Computed values

At the HISS level, an O vacancy neighboring a N dopant on an O site in β-Ga₂O₃ (on the O site with 4 Ga neighbours at a mean 2.01 Å and the O site with 4 Ga neighbours at a mean 2.01 Å, net spin 1 μB at charge +2 and 0 μB at charge +1, in a metastable form at charge +2) (remark: such values missed their lab check) shows an emission FWHM at 0 K for electron capture in charge state +2 of 0.57 eV. At the DFT-HSE06 level, Be on Ga's site next to a vacancy of Ga in wurtzite GaN in P63mc (net spin 2 μB at charge 0 and 3 μB at charge -1) (remark: the same atoms are lower as another defect; may be a broken-symmetry spin state; the spin is unsure; such values missed their lab check) shows a luminescence band width at 0 K for capture of a hole by the defect with charge -1 of 0.39 eV. According to HISS, Au on Si's site next to S on Si's site in diamond cubic Si in Fd-3m (net spin 1 μB at charge 0 and 0 μB at charge -1) (remark: such values missed their lab check) has a luminescence band width at 0 K for capture of a hole by the defect with charge -1 of 0.12 eV. According to DFT-r2SCAN, a Ta dopant on a Hf site in ordered Hf₀.₅Zr₀.₅O₂ in Pc, No. 7 (net spin 0 μB at charge +1 and 1 μB at charge 0) (remark: the host also self-traps holes; such values missed their lab check) has a luminescence band width at 0 K for capture of a hole by the defect with charge 0 of 0.52 eV. At the HISS level, P on Si's site next to P on Si's site in β-Si3N4 in P63/m (net spin 1 μB at charge -1 and 0 μB at charge -2) (remark: it has rearranged away from the named sites; one charge is never the lowest (negative U); such values missed their lab check) shows a luminescence band width at 0 K for capture of a hole by the defect with charge -2 of 0.68 eV. According to HISS, H in an interstitial position in zinc-blende GaP (net spin 0 μB at charge +1 and 1 μB at charge 0, in a metastable form at charge 0) (remark: one charge is never the lowest (negative U); such values missed their lab check) has an emission FWHM at 0 K for electron capture in charge state +1 of 0.11 eV and a luminescence band width at 0 K for capture of a hole by the defect with charge 0 of 0.28 eV. According to DFT-HSE06, a Ti dopant on a Zn site in zinc-blende SZn in F4̄3m, No. 216 (net spin 0 μB at charge +2 and 1 μB at charge +1) (remark: such values missed their lab check) has an emission FWHM at 0 K for electron capture in charge state +2 of 0.30 eV. According to DFT-HSE06, a C dopant on an O site in bixbyite In₂O₃ in Ia3̄, No. 206 (net spin 1 μB at charge +3 and 0 μB at charge +2) (remark: it has rearranged away from the named sites; a lower state was found; one charge is never the lowest (negative U); the host also self-traps holes; such values missed their lab check) has a luminescence band width at 0 K for capture of a hole by the defect with charge +2 of 0.35 eV. At the DFT-r2SCAN level, a Fe dopant on a Zr site in m-O₂Zr (net spin 5 μB at charge -1 and 4 μB at charge -2) (remark: the host also self-traps holes; such values missed their lab check) shows a luminescence band width at 0 K for capture of a hole by the defect with charge -2 of 0.52 eV. At the DFT-HSE06 level, Co on C's site in C in Fd-3m (net spin 1 μB at charge 0 and 2 μB at charge -1) (remark: such values missed their lab check) shows a luminescence band width at 0 K for capture of a hole by the defect with charge -1 of 0.25 eV. According to DD-r²SCAN, Ga on Al's site next to a vacancy of O in alpha-Al2O3 in R-3c (net spin 0 μB at charge +2 and 1 μB at charge +1, in a metastable form at charge +2) (remark: one charge is never the lowest (negative U); such values missed their lab check) has an emission FWHM at 0 K for electron capture in charge state +2 of 0.69 eV and a luminescence band width at 0 K for capture of a hole by the defect with charge +1 of 0.70 eV. At the HISS level, Li on Al's site in wurtzite AlN in P63mc (net spin 3 μB at charge +1 and 2 μB at charge 0, in a metastable form at charge 0) (remark: the spin is unsure; such values missed their lab check) shows an emission FWHM at 0 K for electron capture in charge state +1 of 0.59 eV.